First-principles data

| formula | space group | system | method | remark | result |
|---|---|---|---|---|---|
| MoTe4Br | - | neutral vacant molybdenum site in a sheet, 36-atom cell, from the pure elements | revTPSS | doubtful: it includes the strain energy of another functional's geometry | E_f 2.5 eV |
| orthorhombic FeCoB2 (1 0 0) surface | Pmn21 | 6.0 Å film | MACE-MPA-0 (machine-learned potential) | - | γ_surf 2.7 J/m^2 |
| tetragonal TaVRu2 (1 1 0) surface | P4/mmm | 4.1 Å film | PBEsol | - | γ_surf 2.8 J/m^2 |
| LaCo2B2 | I4/mmm | - | PBE | - | volume 13 Å³ per atom |